GGA-PBEsol gives Ga4 Sb2 Se1 Sn1 (space group No. 121) a volume of 27.6 Å³ per atom.
GW (G₀W₀@HSE06) predicts that β-barium hexafluorozirconate (+3% equibiaxial strain in (001), other strain components zero) has a theoretical band gap of 10.84 eV.